We ran ωB97M(2) with measured sublimation enthalpies on the reaction Mo((CH3)3CN)2Cl2(g) + 2/3 NH3(g) → Mo(s) + 2 CH3C(CH2)CH3(g) + H2(g) + 4/3 N2(g) + 2 HCl(g) (remark: the same calculation in ωB97M-V missed its lab check) and found that its reaction enthalpy at 298 K is 2.12 eV.